Simulation summary

cubic TiN(100)/cubic MgPd(100) stack, lattice match 3
functional: r2SCAN+rVV10
work of separation: 1.88 J/m²
shortest distance across: 2.20 Å
contact potential: -1.73 eV

cubic Li3Sb(110)/cubic Ca3PN(110) stack
functional: r2SCAN+rVV10
work of separation: 0.960 J/m²
shortest distance across: 2.01 Å
interface dipole: 2.19 eV

orthorhombic BaAg2(112)/cubic PtIn2(110) stack, lattice match 2
functional: r2SCAN+rVV10
work of separation: 1.53 J/m²
shortest distance across: 2.72 Å
contact potential: -1.66 eV

Mo(110)/Sc2Si2O7(111)
functional: r2SCAN+rVV10
remark: this method failed a lab check: a work of adhesion's change between two substrates
work of separation: 1.73 J/m²
work of adhesion (at most twice the metal's surface energy): 1.73 J/m²
contact angle: 119 degrees

rhombohedral LaCuO3(01-12)/cubic YbHg(110) stack
functional: r2SCAN+rVV10
work of separation: 5.90 J/m²
shortest distance across: 2.09 Å
contact potential: 2.75 eV

cubic CaS(100)/monoclinic Ba2ZnO3(001) stack
functional: r2SCAN+rVV10
work of separation: 0.717 J/m²
shortest distance across: 2.24 Å
interface dipole: 0.808 eV

cubic NaF(100)/rhombohedral AgScO2(01-12)
functional: r2SCAN+rVV10 with HSE06 band edges
valence offset (film less substrate): -4.09 eV
conduction offset (film less substrate): 1.22 eV

HfTaC2 (R-3m), partner: Al(001)
functional: r2SCAN+rVV10
work of adhesion to Al(001) by r2SCAN+rVV10: 1.78 J/m²
wetting ratio with Al(001) by r2SCAN+rVV10: 0.73
energy of the interface with Al(001) by r2SCAN+rVV10: 1.52 J/m²